Q: What does DFT-PBEsol give for a N-on-Sb substitution in AlSb (zero net charge)?
A: The distance from N to Al (the 4 nearest Al) is 2.04 Å and the stretching force constant between N and Al (the 4 nearest Al) is 2.9 eV/Å².

Q: What does DFT-r2SCAN give for N on O's site in alpha-Al2O3 (space group R-3c) (neutral, 1 unpaired electron)?
A: The distance from N to Al (the 2 nearest Al) is 1.89 Å, the stretching force constant between N and Al (the 2 nearest Al) is 9.8 eV/Å², the distance from N to Al (the 3rd to 4th nearest Al) is 2.01 Å and the stretching force constant between N and Al (the 3rd to 4th nearest Al) is 2.1 eV/Å².